First-principles data

At the PBE level, Hf2NP (space group R-3m, No. 166) shows a volume of 14.8 Å³ per atom.
At the PET-MAD-S 1.6 (machine-learned potential) level, Zn2SeTe (space group P-4m2, No. 115) ((100)-plane biaxial strain: +1%) shows an energy relative to the unstrained cell of 1.619 meV/atom and a mean in-plane stress, positive in tension of 1.014 GPa.